DFT results

We ran GW (G0W0@PBE) on Ga2Al2As3Sb (space group Pm) and found that its computed band gap is 1.3 eV. We ran SCAN on cubic ordered KTa0.5Nb0.5O3 (space group Fm-3m, cubic) and found that its computed band gap is 2.1 eV. As measured, KTa0.5Nb0.5O3 (alloy) has a band gap of 3.6 eV.